{"formula": "Na2Sr2Ag15", "sg": "R-3m", "case": "(01-11) surface", "xc": "DFT-PBEsol", "surface energy per unit area [J m-2]": 0.81}
{"formula": "Bi3NbO7", "sg": "P-1", "case": "(0 1 -2)-oriented surface", "xc": "r2SCAN+rVV10", "remark": "perhaps lowered by a distortion", "surface energy per unit area [J m-2]": 0.65}
{"formula": "ZnScGaO4", "sg": "R3m", "case": "(10-14) surface", "xc": "r2SCAN+rVV10", "remark": "may be polar", "surface energy per unit area [J m-2]": 1.68}
{"formula": "KInTe2", "sg": "I4/mcm", "case": "(1 1 0)-oriented surface", "xc": "r2SCAN+rVV10", "remark": "may be polar", "surface energy per unit area [J m-2]": 0.76}
{"formula": "Mg3SeS2", "sg": "P-3m1", "case": "(01-12) surface", "xc": "DFT-r2SCAN", "surface energy per unit area [J m-2]": 0.45}
{"formula": "YSb3S6", "sg": "P21/m", "case": "(2 0 1)-oriented surface", "xc": "r2SCAN+rVV10", "surface energy per unit area [J m-2]": 0.41}
{"formula": "MnAuSn", "sg": "F-43m", "case": "(1 0 0)-oriented surface", "xc": "DFT-r2SCAN", "surface energy per unit area [J m-2]": 1.04}
{"formula": "Nd3Rh3Si", "sg": "Cmcm", "case": "(0 1 0)-oriented surface", "xc": "DFT-r2SCAN", "surface energy per unit area [J m-2]": 1.06}